With HSE06, we obtain for Cr2 Cs1 Ga1 O8 in P3̄m1, no. 164 a calculated least direct gap of 3.93 eV and a calculated band gap with spin-orbit coupling of 3.87 eV.

With HSE06, we obtain for K3AsSe3 in P213 a calculated least direct gap of 3.00 eV and a calculated band gap with spin-orbit coupling of 2.93 eV.

Calculations on C₇H₅O₂I in P2₁, no. 4 with HSE06 yield a calculated least direct gap of 3.05 eV, a calculated band gap with spin-orbit coupling of 2.98 eV and a calculated least direct gap with spin-orbit coupling of 3.03 eV.

With HSE06, we obtain for As1 Ba1 in Immm, no. 71 a calculated least direct gap of 1.19 eV and a calculated band gap with spin-orbit coupling of 0.74 eV.

With HSE06, we obtain for CaTi2O4 in Cmcm a calculated least direct gap of 2.08 eV.

Calculations on Co1 O6 Sc1 Sr3 in R3̄c, no. 167 with HSE06 yield a calculated least direct gap of 4.62 eV and a calculated band gap with spin-orbit coupling of 4.59 eV.

With HSE06, we obtain for As2 Eu1 Mg1 Zn1 in P3m1, no. 156 a calculated least direct gap of 0.96 eV.

Calculations on P6 Si4 Sr3 in P2₁/m, no. 11 with HSE06 yield a calculated least direct gap of 1.20 eV and a calculated band gap with spin-orbit coupling of 1.20 eV.

With GW (G₀W₀@r²SCAN), we obtain for MgS in F-43m a calculated least direct gap of 5.55 eV, a quasiparticle weight at valence top of 0.79 and a quasiparticle weight at conduction bottom of 0.83.

Calculations on As2 Cr1 La1 O8 in P3̄m1, no. 164 with HSE06 yield a calculated least direct gap of 4.82 eV.

Calculations on O6 Ta2 Ti1 in C2/m, no. 12 with HSE06 yield a calculated least direct gap of 0.76 eV and a calculated band gap with spin-orbit coupling of 0.69 eV.

With HSE06, we obtain for Li3TcO4 in Pmmn a calculated least direct gap of 3.10 eV.